Simulation summary

- gaseous GeCl4(PMe3), name: tetrachloro(trimethylphosphine)germanium: binary-encounter-Bethe (BEB) theory on G0W0 levels//ωB97X-D3(BJ) (remark: not checked against measurements) total electron-impact ionization cross section at 10 eV 0.0337 Å², total electron-impact ionization cross section at 12 eV 0.995 Å², total electron-impact ionization cross section at 15 eV 4.76 Å², total electron-impact ionization cross section at 20 eV 12.1 Å², total electron-impact ionization cross section at 30 eV 22.0 Å², total electron-impact ionization cross section at 50 eV 29.5 Å²